* α-cristobalite SiO2(101) with a single-silanol density of 4.9 nm⁻², band of the rock of CH2 bonded to two C (mixed with the bend of CH bonded to two C and Ir; the higher in wavenumber of 2 such; one mode per cell) at the reacting site after the step O-H* + Ir(MeCp)(chd) → O-Ir(chd)* + MeCpH (chd = 1,3-cyclohexadiene), 1.6 nm² cell: r²SCAN+rVV10 (remark: the product may have lower forms) share of the named motion in the band 38 %